DFT results

Q: What does r²SCAN on HSE06 geometries give for Co_i–Zn_Si in Si (charge 0, spin 1/2, about Cs symmetry, nucleus: Si with 4 Si at 2.34 to 2.36 Å, 4.8 Å from the atom with the most spin) (remark: the ground state is unsure; may be spin-contaminated; the isotropic part lacks core polarization)?
A: The isotropic ²⁹Si hyperfine coupling a is 19.8 MHz and the axial ²⁹Si hyperfine coupling b (A∥ = a + 2b) is 4.39 MHz.

Task: estimate the r²SCAN on r²SCAN+rVV10 geometries result for a C atom (in C6H18N3Si; bonded to 3 H and N; C-N 1.48 Å; one of 5 alike) of reacted SiH(NMe2)3 (split into C6H18N3Si (on Pt) and H (on Pt)) on bare (111)-oriented platinum surface (0.94 nm⁻² coverage) (remark: other products may be lower).
Answer: Bader charge of C (ground state) 0.33 e, Bader charge of C (with the core hole, counting its charge) -0.80 e, adsorbate's gain of Bader electrons with the core hole (which overstates the charge transfer) 0.54 and range of the initial-state C 1s shifts over the like atoms (highest less lowest) 0.18 eV